First-principles data

When CsRb<sub>2</sub>InBr<sub>3</sub>Cl (space group Pm) (biaxially strained by -1.6% in the (001) plane) is calculated with r2SCAN, the orientationally averaged electronic relative permittivity ε<sub>r</sub>,∞ is 2.862 and the orientationally averaged refractive index in the long-wavelength limit is 1.692.
We ran PET-OMAD-S (machine-learned potential) on CaNbNO2 (space group P4mm) and found that its Voigt–Reuss–Hill shear modulus is 45.86 GPa, its VRH-averaged elastic modulus E is 119.8 GPa, its C<sub>11</sub> is 240.0 GPa, its C<sub>12</sub> is 67.58 GPa, its C<sub>13</sub> is 87.29 GPa and its C<sub>33</sub> is 89.38 GPa.
When HgNO<sub>2</sub> (space group P2<sub>1</sub>/c) is calculated with r2SCAN+D3(BJ), the lattice parameter a is 4.261 Å, the unit cell dimension b is 10.70 Å, the c-axis lattice parameter is 6.151 Å, the crystallographic density D<sub>x</sub> is 6.167 g/cc, the mean nearest-neighbour distance is 1.496 Å and the ∠(a, c) of the conventional cell is 108.8 deg.
When In2GaAsSb2 (space group P-4m2) (at 8 GPa) is calculated with HISS, the computed bandgap is 1.09 eV.
We ran PET-OMat-S (machine-learned potential) on Ag2MnPbTe4 (space group I-42m) and found that its heat of formation is -0.14 eV per atom.
We ran PBEsol on Sr<sub>2</sub>RuGa (space group R3m) and found that its cell volume per atom is 31.7 A^3/atom.
When AlB<sub>5</sub>N<sub>6</sub> (space group P3m1) (10 GPa) is calculated with HSE06, the computed bandgap is 4.75 eV.
We ran r2SCAN on La<sub>2</sub>TaNbS<sub>8</sub> (space group C2) and found that its cell volume per atom is 23.6 A^3/atom.
When Ti<sub>5</sub>Ir (space group Cmmm) is calculated with r2SCAN, the lowest zone-centre optic mode frequency (negative when imaginary) is 98.31 cm^-1.
When CdB2GeO6 (space group R-3) is calculated with r2SCAN, the ε(0) is 9.2.
We ran PBEsol on CaSiN<sub>2</sub> (space group I-42d) and found that its heat of formation is -1.39 eV per atom.
When SrCaZnGa (space group F-43m) (at the lattice parameters of SrCaMgGa) is calculated with LDA, the average DOS within approximately ±0.2 eV of the Fermi level is 0.680 states/eV per atom.
When Nb<sub>5</sub>Pd (space group Cmmm) (biaxially strained by -2% in the (010) plane) is calculated with r2SCAN, the average DOS within approximately ±0.2 eV of the Fermi level is 0.844 states/eV per atom, the total energy per atom referenced to zero strain is 11.73 meV per atom and the mean biaxial stress (tension positive) is -5.317 GPa.
When GaB<sub>3</sub>P<sub>2</sub>Sb<sub>2</sub> (space group Cmm2) is calculated with PBEsol, the cell volume per atom is 16.6 A^3/atom.
We ran HSE06+D3(BJ) on Cd<sub>2</sub>Cl<sub>3</sub>Br (space group Pmm2) and found that its electron effective mass m* is 0.34 m_0.
We ran PBEsol on SnPb<sub>2</sub>SiO<sub>8</sub> (space group C2/m) (remark: without LO-TO splitting) and found that its highest optical phonon frequency at Γ is 709 cm^-1.